Q: What does r2SCAN+rVV10 give for Mg and Ta co-doped wurtzite AlN (16.7% and 8.33% of cation sites, respectively) ((0001) film, -3% epitaxial strain, one Al36Mg8Ta4N48 SQS supercell) (remark: not checked against measurements)?
A: The longitudinal sound speed along c at open circuit is 9.58 km/s.

Task: estimate the hybrid DFT (HSE06) result for a Mn-for-Ge substitution (MnGe) in tetragonal GeO2 (lowest-energy configuration for each charge state) (remark: the supercell may bias an open shell's anisotropy; not checked against measurements).
Answer: transition level above the valence band top at a hydrostatic volume change of -1.5% (0/-1) 2.643 eV, transition level above the valence band top at a hydrostatic volume change of +1.5% (0/-1) 2.359 eV, transition level above the valence band top at -2% biaxial strain in the (001) plane (0/-1) 2.849 eV, transition level above the valence band top at +2% biaxial strain in the (001) plane (0/-1) 2.194 eV, transition level above the valence band top at -1% strain under uniaxial stress along [100] (0/-1) 2.549 eV and transition level above the valence band top at +1% strain under uniaxial stress along [100] (0/-1) 2.459 eV

Q: What does DFT (r2SCAN) give for B-doped Σ3 (112)[1-10] symmetric tilt grain boundary of fcc Cu (substitutional at a Cu site 3.0 Å from the GB plane, one solute per 0.63 nm²) (remark: this method missed its lab check)?
A: The segregation energy from an interstitial site in bulk Cu (negative if bound) is -0.54 eV.

Task: estimate the DFT (PBEsol) result for the (31-41) twin boundary in A3 Ru (remark: not checked against measurements).
Answer: work of separation 5.31 J/m²

Task: estimate the HSE06-D3(BJ)//r2SCAN+rVV10 result for the etch step (*Ge)SiCl3 → *GeCl + SiCl2(g) (SiCl2 leaving; once the site has reacted with 2 HCl) on (100) surface of Si0.5Ge0.5 in the 2×1 reconstruction with one Cl at each end of every dimer (initial-state bond distances at the Si site: 2.03, 2.03 and 2.04 Å to Cl, 2.43 Å to Ge, with two of these bonds (2.03, 2.43 Å) breaking, surface cell of 1.22 nm²) (remark: includes the strain of a crowded layer; its k-points omit Γ, so the gap may be too wide; may include the relief of strain in an etched pit; one random arrangement of the alloy).
Answer: computed gap of the thin slab with its surface states (after the step, with any gaseous product gone) 2.06 eV, highest occupied level of the slab (after the step, with any gaseous product gone, relative to vacuum) -6.69 eV and lowest unoccupied level of the slab (after the step, with any gaseous product gone, relative to vacuum) -4.63 eV

Q: What does HSE06//r2SCAN+rVV10 give for hydroxylated monoclinic HfO2(-111), with 2.3 terminal OH and 2.3 bridging OH per nm², after replacing 0.8 OH per nm² by F (1.31 nm² slab cell)?
A: The highest occupied level of the slab's upper half (relative to vacuum) is -7.51 eV and the lowest unoccupied level of the slab's upper half (relative to vacuum) is -1.62 eV.

Task: estimate the DLPNO-CCSD(T)/CBS//B3LYP-D4 plus ωB97M-V/SMD solvation result for HF-induced Si–Si bond scission in the silicon model cluster SiH2(SiH3)–SiH3 in the aqueous phase (no further explicit waters, etchant at 1 mol/L, direct path with no adduct) (remark: this method missed its lab check).
Answer: Gibbs energy barrier at 25 °C (largest rise from the reactants or any minimum reached first) 202.4 kJ/mol and log10 of the Eyring rate per bond in s⁻¹ (25 °C, 1 mol/L of etchant) -22.7

Task: estimate the transition-state theory on rev-vdW-DF2//r2SCAN+rVV10 result for the reaction Si-H* + MoO2Cl2 → Si-Cl* + MoHO2Cl on H-passivated 4H-SiC(0001) with one H atom per top-layer Si (in-plane cell area 0.98 nm², pressure of the gas 10 Pa) (remark: this method missed its lab check on sticking probabilities; on the hexagonally stacked one of this polytype's two terraces; with estimated vibrations).
Answer: log10 of the net rate per site in s⁻¹, ignoring competing reactions (150 °C) -16.8, log10 of the net rate per site in s⁻¹, ignoring competing reactions (250 °C) -13.7, log10 of the net rate per site in s⁻¹, ignoring competing reactions (350 °C) -11.6 and log10 of the net rate per site in s⁻¹, ignoring competing reactions (450 °C) -10.1

Q: What does r2SCAN+rVV10//rev-vdW-DF2 give for the reaction Zn(C2H5)Cl* → Zn(C2H5)* + Cl* on Ir(111) (remark: this method puts whole depositions too far uphill; a bond is so stretched that an adsorbate may be little more than its pieces)?
A: The reaction energy (each species adsorbed separately) is -0.27 eV.

Q: What does harmonic transition-state theory on r2SCAN+rVV10//rev-vdW-DF2 give for CH2NH* dissociation into CH2* + NH* on ScSi(010) with a mixed Sc/Si termination (c < a < b) (remark: the same calculation in rev-vdW-DF2 missed its lab check on barriers; the program warned about an electronic state)?
A: The log10 of the forward rate constant in s⁻¹ (200 °C) is -3.2, the log10 of the forward rate constant in s⁻¹ (300 °C) is -0.3, the log10 of the forward rate constant in s⁻¹ (400 °C) is 1.7, the log10 of the backward rate constant in s⁻¹ (300 °C, per site at unit coverages) is -0.9 and the log10 of the reaction probability per collision from the gas (300 °C) is -0.8.

Task: estimate the DFT (r2SCAN) result for a Ti-for-Ga substitution (TiGa) in zinc-blende GaAs (space group F-43m) (μ_tot(q = +1) = 0 μB, μ_tot(q = 0) = 1 μB) (remark: this method missed its lab check).
Answer: transition level above valence band (+1/0) 0.38 eV and transition level below conduction band (+1/0) 0.58 eV
When GaAs (F-43m) is measured, the defect level above the valence band is 0.6 eV (for Ti, donor, Ti3+/Ti4+, Ga site, capacitance spectroscopy) and the defect level below the conduction band is 1 eV (for Ti, donor, substitutional, DLTS and capacitance transient).

Task: estimate the DFT (r2SCAN) result for an O atom (bonded to 1 In, 1 Ga and 2 Zn at 1.86 to 2.23 Å) in InGaZnO4 in the amorphous state (pristine, quenched model 5) (remark: such values missed their lab check; a learned potential made the glass).
Answer: quadrupole coupling C_Q of ¹⁷O -1.90 MHz and field-gradient asymmetry η 0.12

Task: estimate the LC-ωPBE-D3(BJ)/SMD//B3LYP-D4 result for the aqueous In(OH)2(H2O)-AsH2 + HF reaction (In–As cleavage, InAs cluster model) (3 additional explicit water molecules, 1 M etchant, pathway in which the metal first binds the incoming group) (remark: this method missed its lab check; includes the metal's uptake of water; the metal may hold too few waters).
Answer: Gibbs energy of the reactant complex relative to the separated reactants (25 °C) -18.2 kJ/mol, Gibbs energy of the first intermediate relative to the separated reactants (with the bond whole and a new group other than water on the metal, 25 °C) 0.3 kJ/mol, Gibbs energy of the second transition state relative to the separated reactants (3 H transfers, 25 °C) 49.9 kJ/mol, Gibbs energy of the second intermediate relative to the separated reactants (with the bond whole and a new group other than water on the metal, 25 °C) 3.1 kJ/mol, Gibbs energy of the third transition state relative to the separated reactants (In-As breaks, 25 °C) 24.8 kJ/mol and Gibbs energy of the product complex relative to the separated reactants (25 °C) 9.7 kJ/mol

Task: estimate the ωB97X-D3(BJ) result for gaseous FeCp(NH2)⁻ (quartet, anion of: amido(cyclopentadienyl)iron).
Answer: zero-point energy 2.860 eV

Task: estimate the hybrid DFT (HSE06) result for interstitial C (C_i) in monoclinic Ga2O3 (M_tot = 0 μ_B at q = 0, M_tot = 1 μ_B at q = -1, metastable state at q = 0) (remark: a lower electronic state was found; one vibration describes it poorly; the host also self-traps holes; such values missed their lab check).
Answer: emission width at 0 K (hole capture at charge -1) 0.51 eV

Task: estimate the r2SCAN+rVV10 result for the reaction Si2H6(g) → Si2H5* + H* (dissociative adsorption) at the two atoms of one dimer (bare Si and bare Si) on otherwise Br-covered Si(001)-2×1 (2.36 nm² cell) (remark: this method missed its lab check on barriers).
Answer: activation barrier (from the adsorbed state) 0.17 eV, transition-state energy (relative to the separated reactants) -0.43 eV, reverse barrier 2.02 eV and overall barrier (largest rise from any state to a later one) 0.17 eV

Q: What does optB88-vdW//r2SCAN+rVV10 give for the reaction O-H* + HfCl4 → O-HfCl3* + HCl at a full inhibitor layer of methanesulfonic acid (bound by MeSO3H + OH* → CH3SO3* + H2O; 3.4 per nm²), less one molecule per cell, on amorphous SiO2 with 4.1 OH per nm² (1.45 nm² cell) (remark: not checked against measurements; one patch of a glass that a learned potential made; the slab has a lower form)?
A: The transition-state energy (relative to the separated reactants) is -0.40 eV, the activation barrier (from the adsorbed state) is 0.76 eV, the shift of the transition-state energy by the inhibitor (inhibited less uninhibited surface, each at its best site) is 0.29 eV, the reaction energy (from the separated reactants to the adsorbed products) is -0.59 eV and the reaction energy (from the separated reactants to the separated products) is -0.52 eV.

Q: What does r2SCAN+rVV10//rev-vdW-DF2 give for HCHO* → HCO* + H* on the Al-terminated Al3Ta(110) surface (remark: not checked against measurements)?
A: The reaction energy (each species adsorbed separately) is 0.94 eV.

Task: estimate the ωB97X-D3(BJ) result for the gas-phase reaction CH3CH2OH + Si(O)(OSiH3)3 → CH3CHOH + Si(OH)(OSiH3)3 (second reactant: a molecular model of a non-bridging oxygen, which is an Si-O radical; surface modeled: silica).
Answer: C-H distance (reacting bond in the first reactant) 1.11 Å, C-H Mayer bond order (reacting bond in the first reactant) 0.96 and Hirshfeld charge on the C at the reaction site in the first reactant -0.01 e

Q: What does transition-state theory on r2SCAN+rVV10 give for trimethylindium adsorbed on a full inhibitor layer of (dimethylamino)trimethylsilane (bound by SiMe3(NMe2) → SiC5H14N* + ½ H2; 2.0 per nm²) on bare Mo(110) (1.54 nm² cell) (remark: not checked against measurements; with estimated vibrations)?
A: The Arrhenius activation energy of molecular desorption (250 °C) is 0.40 eV, the log10 of the prefactor of molecular desorption in s⁻¹ (250 °C) is 16.3, the log10 of the rate constant of molecular desorption in s⁻¹ (150 °C) is 11.6, the log10 of the rate constant of molecular desorption in s⁻¹ (250 °C) is 12.5 and the log10 of the rate constant of molecular desorption in s⁻¹ (350 °C) is 13.1.

Q: What does r2SCAN-D4//PBE0-D3(BJ) give for the gas-phase reaction Al(N(CH3)2)(C2H5)2 → Al(N(CH3)2) + CH3CH2CH2CH3 (remark: not checked against measurements)?
A: The reaction enthalpy at 298 K is 111.8 kJ/mol.

Q: What does transition-state theory on ωB97M-V//r2SCAN+rVV10 give for the reaction O-H* + SiH3(nBu) → O-SiH2(nBu)* + H2 (SiH3(nBu) = butylsilane) on a-Al2O3 slab with 7.2 surface OH per nm² (in-plane cell area 1.11 nm², pressure of the gas 10 Pa) (remark: r2SCAN+rVV10 missed its lab check on sticking probabilities; a higher saddle may lie on the way; includes a surface proton's move; one patch of a glass that a learned potential made; the slab has a lower form)?
A: The log10 of the net rate per site in s⁻¹, ignoring competing reactions (150 °C) is -4.9, the log10 of the net rate per site in s⁻¹, ignoring competing reactions (250 °C) is -4.4, the log10 of the net rate per site in s⁻¹, ignoring competing reactions (350 °C) is -4.1 and the log10 of the net rate per site in s⁻¹, ignoring competing reactions (450 °C) is -3.8.

Q: What does DFT (PBEsol) give for a periodic stack of TiO2 and ZrO2 (110) layers sharing one rutile lattice (1 and 1 cation planes in turn, stress-free, space group Pc, the ideal rutile cell's axes a ≤ b) (remark: not checked against measurements)?
A: The lattice constant a is 4.755 Å, the lattice constant b is 4.755 Å, the lattice constant c is 3.125 Å, the volume per formula unit is 35.32 Å³ and the largest deviation of a cell angle from 90° is 1.4 degrees.

Q: What does scalar-relativistic ωB97M-V give for a pair of neutral Ne and Pt atoms in vacuum (lowest electronic state found, head-on collision, vs. center-of-mass energy) (remark: not checked against measurements)?
A: The distance of closest approach (at 300 eV) is 0.740 Å, the distance of closest approach (at 1000 eV) is 0.524 Å and the distance of closest approach (at 3000 eV) is 0.3585 Å.

Q: What does DFT (r2SCAN) give for an In atom (bonded to 5 O; 3.29 Å from the defect) at an O vacancy holding two H (charge +2; as one H on metal and a hydroxyl; the missing O was bonded to 3 In and 1 Zn; nearest metals Zn at 1.8 Å, In at 2.1 Å, In at 2.4 Å, In at 2.4 Å and Ga at 3.8 Å) in a-InGaZnO (In:Ga:Zn = 2:1:1) (remark: such values missed their lab check, which had only other elements; a learned potential made the glass)?
A: The quadrupole coupling C_Q of ¹¹⁵In is 123 MHz and the field-gradient asymmetry η is 0.34.

Task: estimate the scalar-relativistic MP2 result for an isolated pair of neutral Mg and Zr atoms (lowest electronic state found, spin-unrestricted) (remark: unlike r2SCAN's).
Answer: net number of unpaired spins (1 Å apart) 0.00, net number of unpaired spins (1.4 Å apart) 0.00, net number of unpaired spins (1.5 Å apart) 0.00 and net number of unpaired spins (1.8 Å apart) 0.00

Q: What does B2GP-PLYP-D3(BJ)//ωB97X-D3(BJ) give for the dissociation of SiH2FBr into SiHFBr and H in the gas phase (remark: not checked against measurements)?
A: The bond dissociation energy at 0 K is 3.85 eV.

Q: What does DFT (PBEsol) give for Ni2In3 intermetallic (space group P-3m1) (remark: not checked against measurements)?
A: The product ρλ of resistivity and mean free path (constant mean free path, along a) is 12.5 ×10⁻¹⁶ Ω m², the product ρλ of resistivity and mean free path (constant mean free path, along c) is 18.9 ×10⁻¹⁶ Ω m² and the product ρλ of resistivity and mean free path (constant mean free path, averaged over directions) is 14.1 ×10⁻¹⁶ Ω m².

Q: What does B2GP-PLYP-D3(BJ)//ωB97X-D3(BJ) give for the Ir + N2 dissociation channel of the isolated Ir(N2) molecule (remark: not checked against measurements)?
A: The bond dissociation energy at 0 K is 1.09 eV.

Task: estimate the DFT (r2SCAN) result for B at the Σ5 (210)[001] symmetric tilt grain boundary in bcc W (one solute atom per 0.90 nm²) (remark: only its sign was checked against measurements).
Answer: Rice-Wang change in the work of separation per solute atom (negative if embrittling) (solute at its most stable site on either fracture surface) 0.21 eV and change in the work of separation per area (solute at its most stable site on either fracture surface) 0.04 J/m²

Q: What does scalar-relativistic CCSD(T) give for a pair of neutral Mg and Ar atoms in vacuum (lowest electronic state found, relative to the separated-atom limit) (remark: not checked against measurements)?
A: The interaction energy (1.5 Å apart) is 11.04 eV, the interaction energy (1.6 Å apart) is 7.674 eV, the interaction energy (1.8 Å apart) is 3.890 eV, the interaction energy (2 Å apart) is 2.145 eV, the interaction energy (2.2 Å apart) is 1.287 eV and the interaction energy (2.4 Å apart) is 0.817 eV.

Q: What does CCSD(T)//ωB97X-D3(BJ) give for the gas-phase dissociative ionization e⁻ + GeH2Ph → GeH2 + Ph⁺ + 2 e⁻ (remark: not checked against measurements)?
A: The thermochemical threshold energy at 0 K is 10.91 eV.